Calculations on a (10$\bar{1}$0) slab of Ga$_{3}$Pd$_{2}$La (space group P6/mmm, #191) with DFT-PBEsol yield a surface energy of 1.19 J m⁻².
Calculations on a (10$\bar{1}$1) slab of Ni$_{23}$Y$_{6}$ (space group R3m, #160) with DFT-r2SCAN yield a surface energy of 1.89 J m⁻².
Calculations on a (001) slab of double perovskite CrMn$_{2}$SbO$_{6}$ with r²SCAN+U yield a surface energy of 1.39 J m⁻².
Calculations on the (0001) surface of CuSiAsS (space group R3m) with DFT-r2SCAN (remark: may be polar) yield a surface energy of 0.45 J m⁻².
With DFT-r2SCAN, we obtain for a (331) slab of Rh$_{2}$Ce$_{2}$O$_{7}$ (space group Fd$\bar{3}$m, #227) (remark: may be polar) a surface energy of 1.19 J m⁻².
Calculations on a (11$\bar{2}$3) slab of Bi$_{3}$B$_{4}$Br$_{5}$ (space group R3, #146) with r²SCAN+rVV10 (remark: may be polar) yield a surface energy of 0.25 J m⁻².
Calculations on the (012) surface of RbReO4 (space group Pnma) with r²SCAN+rVV10 yield a surface energy of 0.30 J m⁻².
With DFT-r2SCAN, we obtain for a (101) slab of AlGa$_{2}$Nb (space group I$\bar{4}$m2, #119) a surface energy of 1.74 J m⁻².
Calculations on a (0001) slab of KC$_{6}$ (space group P6$_{3}$/mmc, #194) with DFT-r2SCAN yield a surface energy of 0.22 J m⁻².
Calculations on a (010) slab of TiHf$_{8}$ScN$_{12}$ (space group P$\bar{1}$, #2) with DFT-r2SCAN yield a surface energy of 2.02 J m⁻².
With r²SCAN+rVV10, we obtain for a (12$\bar{3}$2) slab of sodium hexafluoroscandate (Na$_{3}$ScF$_{6}$) (space group R$\bar{3}$, #148) a surface energy of 0.64 J m⁻².
Calculations on a (001) slab of AlInCd$_{4}$Mg$_{12}$Tl$_{2}$Se$_{18}$ (space group P1, #1) with DFT-r2SCAN (remark: may be polar) yield a surface energy of 0.80 J m⁻².
Calculations on the (110) surface of Ni5Be6 (space group Immm) (no spin) with DFT-r2SCAN yield a surface energy of 2.53 J m⁻².
With DFT-r2SCAN, we obtain for the (100) surface of LaNi2As2 (space group P4/nmm) (no spin) a surface energy of 1.02 J m⁻².
Calculations on a (10$\bar{1}$0) slab of Al$_{3}$CdAg$_{4}$ (space group P3m1, #156) with DFT-PBEsol yield a surface energy of 0.90 J m⁻².
With DFT-r2SCAN, we obtain for a (0001) slab of Pb$_{3}$Hf$_{6}$C$_{4}$ (space group P$\bar{6}$m2, #187) a surface energy of 0.13 J m⁻².
Calculations on a (110) slab of NbTa$_{3}$Si$_{2}$ (space group Cmmm, #65) with DFT-PBEsol yield a surface energy of 2.70 J m⁻².
With r²SCAN+rVV10, we obtain for a (0001) slab of Cs$_{2}$B$_{4}$C$_{5}$N$_{3}$ (space group R$\bar{3}$m, #166) a surface energy of 0.12 J m⁻².
With r²SCAN+rVV10, we obtain for a (107) slab of AuCs$_{2}$H$_{2}$ (space group I4/mmm, #139) a surface energy of 0.24 J m⁻².
Calculations on a (001) slab of Na$_{3}$LaO$_{6}$ (space group P1, #1) with DFT-r2SCAN yield a surface energy of 0.63 J m⁻².
Calculations on a (151) slab of SnAcGe (space group Cmmm, #65) with DFT-r2SCAN yield a surface energy of 0.64 J m⁻².
With DFT-r2SCAN, we obtain for a (331) slab of Mn$_{2}$Y$_{2}$O$_{7}$ (space group Fd$\bar{3}$m, #227) (remark: may be polar) a surface energy of 1.55 J m⁻².
With r²SCAN+rVV10, we obtain for a (11$\bar{2}$) slab of InRbTe$_{2}$ (space group C2/c, #15) a surface energy of 0.34 J m⁻².
With DFT-r2SCAN, we obtain for a (010) slab of RuLa$_{2}$ (space group Pnma, #62) a surface energy of 0.78 J m⁻².